Calculated properties

We ran r2SCAN on hexagonal Nd2RhSi3 (P6/mmm) and found that its resistivity rise at 300 K is 0.37 % per K, its resistivity at 77 K is 6.9 μΩ cm, its resistivity of 8nm wire along best of three axes at 300 K is 76 μΩ cm, its current weighted mean free path at 300 K is 7.1 nm, its Drude lifetime at 300 K is 11 fs and its electronic thermal conductivity by Wiedemann Franz at 300 K is 16 W/(m K).

We ran r2SCAN on cubic ordered Zr0.125Ti0.875N (Fm-3m) and found that its resistivity rise at 300 K is 0.43 % per K, its resistivity at 77 K is 1.7 μΩ cm, its resistivity of 8nm wire along best of three axes at 300 K is 25 μΩ cm, its current weighted mean free path at 300 K is 3.4 nm, its Drude lifetime at 300 K is 4.6 fs and its electronic thermal conductivity by Wiedemann Franz at 300 K is 36 W/(m K).

When tetragonal TbCu4Al8 (I4/mmm) is calculated with r2SCAN, the resistivity rise at 300 K is 0.39 % per K, the resistivity at 77 K is 1.7 μΩ cm, the resistivity of 8nm wire along best of three axes at 300 K is 33 μΩ cm, the current weighted mean free path at 300 K is 14 nm, the Drude lifetime at 300 K is 18 fs and the electronic thermal conductivity by Wiedemann Franz at 300 K is 54 W/(m K).

We ran r2SCAN on tetragonal V7Si (I4/mmm) and found that its resistivity rise at 300 K is 0.38 % per K, its resistivity at 77 K is 11 μΩ cm, its resistivity of 8nm wire along best of three axes at 300 K is 82 μΩ cm, its current weighted mean free path at 300 K is 1.1 nm, its Drude lifetime at 300 K is 4.0 fs and its electronic thermal conductivity by Wiedemann Franz at 300 K is 8.7 W/(m K).

We ran r2SCAN on tetragonal Ta8W (I4/mmm) and found that its resistivity rise at 300 K is 0.35 % per K, its resistivity at 77 K is 3.4 μΩ cm, its resistivity of 8nm wire along best of three axes at 300 K is 18 μΩ cm, its current weighted mean free path at 300 K is 3.7 nm, its Drude lifetime at 300 K is 5.6 fs and its electronic thermal conductivity by Wiedemann Franz at 300 K is 40 W/(m K).

We ran r2SCAN on bcc K and found that its resistivity rise at 300 K is 0.34 % per K, its resistivity at 77 K is 0.79 μΩ cm, its resistivity of 8nm wire along best of three axes at 300 K is 31 μΩ cm, its current weighted mean free path at 300 K is 67 nm, its Drude lifetime at 300 K is 79 fs and its electronic thermal conductivity by Wiedemann Franz at 300 K is 210 W/(m K).

We ran r2SCAN on hexagonal Zr5CuBi3 (P63/mcm) and found that its resistivity rise at 300 K is 0.35 % per K, its resistivity at 77 K is 9.1 μΩ cm, its resistivity of 8nm wire along best of three axes at 300 K is 38 μΩ cm, its current weighted mean free path at 300 K is 5.3 nm, its Drude lifetime at 300 K is 12 fs and its electronic thermal conductivity by Wiedemann Franz at 300 K is 15 W/(m K).

We ran r2SCAN on tetragonal ScAg4 (I4/m) and found that its resistivity rise at 300 K is 0.36 % per K, its resistivity at 77 K is 1.7 μΩ cm, its resistivity of 8nm wire along best of three axes at 300 K is 24 μΩ cm, its current weighted mean free path at 300 K is 18 nm, its Drude lifetime at 300 K is 25 fs and its electronic thermal conductivity by Wiedemann Franz at 300 K is 75 W/(m K).